Rh2Fe2SrBaP4 (space group No. 21) was studied in SevenNet-0 (machine-learned potential), where its largest normal-mode wavenumber at the simulation cell's Brillouin-zone center equals 356.9 1/cm and its formation energy referenced to the I-4m2 phases of BaFeRhP2 and SrFeRhP2 equals 5.428 meV/atom.

SnSr2O4 (space group No. 55) was studied in PBEsol, where its largest normal-mode wavenumber at the simulation cell's Brillouin-zone center equals 582.5 1/cm.

PbSrO2 (space group No. 99) was studied in r2SCAN+rVV10, where its largest normal-mode wavenumber at the simulation cell's Brillouin-zone center equals 428.9 1/cm.

Zn2RhScLa2 (space group No. 139) was studied in PET-MAD-S 1.6 (machine-learned potential), where its largest normal-mode wavenumber at the simulation cell's Brillouin-zone center equals 178.7 1/cm.

Within SevenNet-0 (machine-learned potential), TaVSi2P2 (space group P4mm) is found to have a largest normal-mode wavenumber at the simulation cell's Brillouin-zone center of 451.7 1/cm.

Within SOGGA, GaNaTe2 (space group No. 122) (remark: doubtful: it relaxed to a cell whose proportions differ from the given one's by over 8%) is found to have a largest normal-mode wavenumber at the simulation cell's Brillouin-zone center of 218.8 1/cm.

Within PET-OMAD-S (machine-learned potential), wurtzite-stannite ZnCu2SiSe4 is found to have a largest normal-mode wavenumber at the simulation cell's Brillouin-zone center of 406.9 1/cm.

Within r2SCAN, Li2CuBiS4 (space group I-42m) is found to have a largest normal-mode wavenumber at the simulation cell's Brillouin-zone center of 382.0 1/cm.